Calculated properties

Compound & Symmetry & Functional & Remark & Energy of mixing from Bi2Se2Te and Bi2S2Te in the R3m structure [meV/atom] \\
\hline
Bi6Se2S4Te3 & Cm & optB88-vdW & doubtful: it includes the strain energy of another functional's geometry & 4.530 \\